Computed values

Compound; Space group; Theory; Computed band gap [eV]
Sr3Cr2S6; R-3c; DFT-HSE06; 2.13